First-principles data

formula  space group  system  method  result  expt.
sphalerite-type cadmium telluride  -  +1.5% isotropic strain within the (001) plane  PET-OMat-S (machine-learned potential)  lattice thermal conductivity at 300 K, averaged over x, y and z 5.621 W/m·K; 300 K lattice thermal conductivity (LTC) transverse to the c axis 5.691 W/m·K; lattice contribution to the c-axis thermal conductivity at 300 K 5.482 W/m·K; average κL at 300 K (isotopically pure) 5.713 W/m·K  unstrained CdTe (F-43m): thermal conductivity 0.06 W/(cm K), or 6 W/(m K) (300 K), thermal conductivity 6.28 W/(m K) (lattice part); unstrained CdTe (zincblende, F-43m): thermal conductivity 0.0628 W/(cm K) (approximate)
antifluorite sodium oxide  -  external pressure of 5 GPa  PET-OMAD-S (machine-learned potential)  lattice thermal conductivity at 300 K, averaged over x, y and z 11.90 W/m·K; average κL at 300 K (isotopically pure) 11.90 W/m·K  -
VFeSb  F-43m  at 2 GPa  PET-MAD-S 1.6 (machine-learned potential)  lattice thermal conductivity at 300 K, averaged over x, y and z 19.69 W/m·K; average κL at 300 K (isotopically pure) 19.84 W/m·K  VFeSb (half-Heusler, F-43m) at ambient pressure: thermal conductivity 13 W/(m K) (298 K)
half-Heusler ScPtSb  -  -  PET-OMat-S (machine-learned potential)  lattice thermal conductivity at 300 K, averaged over x, y and z 11.09 W/m·K; average κL at 300 K (isotopically pure) 11.16 W/m·K  -